Simulation summary

* InCrGaF<sub>6</sub> (space group C2, No. 5), point defect Va<sub>F</sub><sup>0</sup> (site 3 of 3), supercell size: 27 atoms: r2SCAN+rVV10 net spin magnetisation per cell 11 Bohr magnetons, largest on-site spin moment 3.318 Bohr magnetons
* IrPtSi (space group F-43m, No. 216), point defect Va<sub>Pt</sub><sup>0</sup>, 48-atom cell, chemical potentials of the pure elements: PBEsol (remark: doubtful) E<sub>f</sub> 2.8 eV
* TiZnBi (space group I4/mmm, No. 139): PBEsol lowest optical phonon frequency at Γ (imaginary shown as negative) 66.43 cm^-1
* In3AlP2Sb2 (space group Pm), Se substituting for P (next to 1 Al and 3 In), 1 in 8: PBEsol DOS within ~0.4 eV of E<sub>F</sub> 0.195 states/eV per atom
* zincite (ZnO), point defect Mo<sub>Zn</sub>, 1-in-18 replacement: N12 (remark: doubtful) net spin magnetisation per cell 2 Bohr magnetons
* Au<sub>2</sub>Cu<sub>2</sub>Sn<sub>3</sub>Bi (space group P3m1, No. 156), point defect Sn<sub>Au</sub><sup>0</sup> (next to 3 Bi, 2 Cu and 3 Sn), supercell size: 32 atoms: r²SCAN average nearest-neighbor outward relaxation at the defect site 0.096 Å, largest displacement magnitude among host-lattice atoms 0.137 Å
* Ba<sub>2</sub>OHI (space group C2/m, No. 12), (100)-oriented surface, t<sub>film</sub> = 6.1 Å: r²SCAN theoretical minimum direct band gap 3.567 eV
* ordered GaTe<sub>0.5</sub>Se<sub>0.5</sub> (space group P6<sub>3</sub>mc, No. 186), freestanding sheet, number of layers: 3: r2SCAN+D3(BJ) (remark: doubtful) electron affinity (EA) 4.7 eV